With SCAN, we obtain for Ta₂NbVO₁₀ (Pm) a directionally averaged hole effective mass (harmonic mean) of 2.425 m0.